Calculated properties

2D heterostructure PtSeS/HfSe2 by r²SCAN+rVV10 with HSE06 band edges -> electron barrier from HfSe2 into PtSeS 0.168 eV
2D heterostructure HgI2/ZrS3 by r²SCAN+rVV10 with HSE06 band edges -> electron barrier from ZrS3 into HgI2 0.692 eV